{"formula": "HfZrMo2Si2", "sg": "Pmc21", "case": "+0.8% biaxial strain in the (001) plane", "xc": "MS2", "calculated band gap [eV]": 0.00}
{"formula": "L12 PdAu3", "xc": "PBE+SOC", "calculated band gap [eV]": 0.00}
{"formula": "Mn3Ge", "sg": "P63/mmc", "observed": "Mn3Ge (phase not stated): band gap = 0 eV (a metal, no gap)", "xc": "LDA (VWN)", "calculated band gap [eV]": 0.00}
{"formula": "NbPtAl2", "sg": "I-4m2, tetragonal", "case": "on the lattice of NbNiAl2", "xc": "DFT-r2SCAN", "calculated band gap [eV]": 0.00}
{"formula": "γ′-Co4N", "case": "+2.4% uniaxial strain along [111], other dimensions held", "xc": "DFT (LDA)", "calculated band gap [eV]": 0.00}
{"formula": "PtAu3", "sg": "Pm-3m, cubic", "case": "on the lattice of Ru3Pt", "xc": "PBE+SOC", "calculated band gap [eV]": 0.00}
{"formula": "rhombohedral BaTiO3", "case": "+2.4% biaxial strain in the (0001) plane", "observed": "unstrained BaTiO3 (perovskite, P4mm): band gap = 3.3 eV (approximate)", "xc": "vdW-DF-cx", "calculated band gap [eV]": 2.38}
{"formula": "ordered Mg0.875Zn0.125O", "sg": "P2/m, monoclinic", "xc": "HSE06@PBE", "calculated band gap [eV]": 5.46}